Calculated properties

Task: estimate the r²SCAN + transition-state theory result for an O vacancy in amorphous InGaZnO4 of low density (5.24 g/cm³) (168-atom sample no. 6) (remark: a learned potential made the glass; not checked against measurements; corrected for the glass's own relaxation).
Answer: lg(D_0 / cm² s⁻¹), charge state +2, Arrhenius fit over 100–400 °C -0.8

Task: estimate the LAK on r²SCAN geometries result for a Zn atom (bonded to 4 O; 3.95 Å from the defect) at an O vacancy with one H 3.7 Å away (charge -1; as H on metal; the missing O was bonded to 1 In, 1 Ga and 1 Zn; the metals nearest to the vacant site are In at 2.2 Å, In at 2.6 Å, Ga at 3.3 Å, Zn at 3.6 Å and Ga at 3.8 Å) in amorphous In-Ga-Zn oxide (In:Ga:Zn = 2:1:1) (remark: such values missed their lab check; a learned potential made the glass; it may ionize in a larger cell; metals trap two of the electrons, and in HSE06 such forms are almost never as stable as charge +1; includes a lasting rearrangement of the glass).
Answer: ⁶⁷Zn quadrupole coupling C_Q (eQV_zz/h) 29.0 MHz

Q: What does rev-vdW-DF2//r²SCAN+rVV10 give for the reaction O-H* + Sb(NMe2)3 → O-Sb(NMe2)2* + HNMe2 (first ligand exchange) on hydroxylated m-HfO2(-111), OH_t = 2.3 nm⁻² and OH_br = 2.3 nm⁻² (t = terminal, br = bridging) (surface cell area 1.31 nm²) (remark: not checked against measurements)?
A: The adsorption energy prior to reaction, negative for binding is -1.48 eV, the E_rxn (separated products vs. separated reactants) is -1.52 eV, the reaction energy at the most stable site found, from separated reactants to separated products is -1.98 eV, the reaction energy excluding product desorption (separated reactants to adsorbed products) is -1.67 eV and the energy cost of desorbing the gaseous product from the surface is 0.16 eV.

Task: estimate the r²SCAN result for an O atom (bonded to 1 In, 2 Ga and 1 Zn; 3.28 Å from the defect) at an O vacancy (charge 0; the missing O was bonded to 2 In, 1 Ga and 1 Zn; nearest metals Ga at 1.5 Å, In at 2.1 Å, In at 2.6 Å, Zn at 2.9 Å and Zn at 3.0 Å) in amorphous In-Ga-Zn-O (In:Ga:Zn = 3:2:1) (remark: not checked against measurements; a learned potential made the glass; with the core hole its sign may differ).
Answer: O 1s BE shift (initial state only) vs. mean O BE of the defect-free film 0.27 eV and initial-state O 1s core-level shift (CLS) from the same atom's binding energy in the pristine structure 0.10 eV

Q: What does HISS give for a Ga vacancy near the interface of Al2O3 on In0.5Ga0.5As(001) with As surface termination (5.4 Å into the In0.5Ga0.5As from its upper (001) interface with Al2O3, arsenic-terminated (interface 1)) (remark: one site in one model; a metastable level in HSE06; the same calculation in HSE06 missed its lab check)?
A: The -1/-2 trap level above the In0.5Ga0.5As valence band edge is 0.70 eV and the -2/-3 trap level above the In0.5Ga0.5As valence band edge is 0.74 eV.

Task: estimate the HISS result for a C dangling bond (backed by three Si) with added OH near the interface of Al2O3 on 4H-SiC(0001) (1.1 Å from the Al2O3/4H-SiC(000-1) C-face interface (interface 2), on the 4H-SiC side) (remark: one site in one model; shallow levels aren't counted; a lower structure may be missing; the passivant also bonds to other atoms; the passivant doesn't stay bonded at the defect; the defect moves or rebonds away from this site; its depth differs with its charge).
Answer: favored charge state with the Fermi energy at the 4H-SiC VBM 1 e and stable charge state for E_F at the 4H-SiC conduction band minimum 0.00 e

Task: estimate the GGA-PBEsol result for tetragonal (P42/nmc) HfO2 with La on 6.25% of the cation sites and compensating vacancies on 1.56% of the O sites (clamped to the polar phase's (001) plane at 0% biaxial strain, in its own lowest orientation, one quasi-random Hf30La2O63 cell) (remark: not checked against measurements; the tetragonal cell is distorted, and is tetragonal only on average).
Answer: calculated band gap E_g (counting any defect levels) 4.12 eV

Q: What does r²SCAN give for an O atom (bonded to 2 In, 1 Ga and 1 Zn; 3.17 Å from the defect) at an O vacancy with one H 4.2 Å away (charge -1; as H on metal; the missing O was bonded to 2 In and 2 Ga; the metals nearest to the vacant site are In at 1.6 Å, Zn at 1.8 Å, Ga at 1.9 Å, Ga at 3.1 Å and Ga at 3.6 Å) in amorphous In-Ga-Zn-O (In:Ga:Zn = 2:3:1) (remark: such values missed their lab check; a learned potential made the glass; it may ionize in a larger cell; metals trap two of the electrons, and in HSE06 such forms are almost never as stable as charge +1)?
A: The ¹⁷O C_Q is -2.54 MHz and the electric-field-gradient (EFG) asymmetry η is 0.69.